Computed values

| Crystal | Space group | Method | Result |
|---|---|---|---|
| Hf6PbSn | Pm-3, No. 200 | DFT-r2SCAN | size of the spin polarisation at Fermi level 5 % |
| ReO2I2 | I4/mmm, No. 139 | r²SCAN+rVV10 | size of the spin polarisation at Fermi level 16 %; lead of parallel spins over the best other order 5 meV per magnetic atom |